Simulation summary

| Formula | System | Theory | Remark | Result |
|---|---|---|---|---|
| amorphous In-Ga-O with In:Ga = 2:1 | O atom (bonded to 2 In and 2 Ga; 3.26 Å from the defect) at an O vacancy holding one H (charge -1; as H on metal; the missing O was bonded to 4 In; nearest metals In at 2.0 Å, In at 2.2 Å, In at 2.4 Å, In at 2.6 Å and Ga at 3.4 Å) | LAK on r2SCAN geometries | such values missed their lab check; a learned potential made the glass; it may ionize in a larger cell; metals trap two of the electrons, and in HSE06 such forms are almost never as stable as charge +1; includes a lasting rearrangement of the glass | quadrupole coupling C_Q of ¹⁷O -2.10 MHz |
| C-type lanthanum(III) oxide | Ag on the La site, Wyckoff position 24d, coordinated by 6 O at an average distance of 2.45 Å | r²SCAN | this charge state isn't settled | distance from the Ag atom to its nearest neighbour, O (charge -2) 2.22 Å; displacement of the Ag atom from the lattice site (charge -2) 0.90 Å; distance from the Ag atom to its nearest neighbour, O (charge -4) 2.52 Å; displacement of the Ag atom from the lattice site (charge -4) 1.28 Å |